Simulation summary

At the harmonic transition-state theory on RPBE//rev-vdW-DF2 level, the reaction Ru(PhEt)(chd)* + O* → Ru(cyclo[C(CHCH3)CHCHCHCHCH])(chd)* + OH* on Ru(0001) (PhEt: ethylbenzene, chd: 1,3-cyclohexadiene) (remark: an adsorbate's ring lies on the surface, and has nearly left its metal) shows a lg(k$_{rev}$/s⁻¹) at 300 °C, site-normalised, unit coverages of -5.8.
At the harmonic transition-state theory on rev-vdW-DF2 level, the reaction Rh(hfac)(CO)2* + H* → Rh(CO)2* + Hhfac* on Rh(111) (Hhfac: hexafluoroacetylacetone (enol), hfac: hexafluoroacetylacetonate) (remark: this method missed its lab check on barriers; a ligand is bound by another atom than usual; the saddle is only one stage's, and another may be higher; DFT didn't follow the whole path) shows a lg(k$_{rev}$/s⁻¹) at 300 °C, site-normalised, unit coverages of 4.9.
According to harmonic transition-state theory on rev-vdW-DF2, the reaction Al(EtCp)Cl* → AlCl* + (EtCp)* on Al-terminated NiAl(100) (remark: this method missed its lab check on barriers; the barrier may be far too high, as the path may not begin at the reactant's lowest pose; no saddle, as the path falls straight to the products) has a lg(k$_{rev}$/s⁻¹) at 300 °C, site-normalised, unit coverages of 0.7.
At the harmonic transition-state theory on r2SCAN+rVV10//rev-vdW-DF2 level, the reaction SiH3Cl* → SiH3* + Cl* on Ni/Si-terminated NiSi(111) precovered with 1.3 iPr-amd per nm² (1.54 nm² cell, iPr-amd: N,N'-diisopropylacetamidinate) (remark: the same calculation in rev-vdW-DF2 missed its lab check on clean surfaces' barriers; only an estimate, as no saddle converged) shows a lg(k$_{rev}$/s⁻¹) at 300 °C, site-normalised, unit coverages of 0.5 and a log10 of the reactive uptake coefficient at 300 °C, excluding site blocking by the layer of -0.2.